Calculated properties

| Compound | Space group | Functional | Calculated minimum direct band gap [eV] | Calculated E$_{gap}$ with SO coupling [eV] |
|---|---|---|---|---|
| Cu$_{2}$BeSiTe$_{4}$ | No. 121 | HSE06 | 1.05 | 0.59 |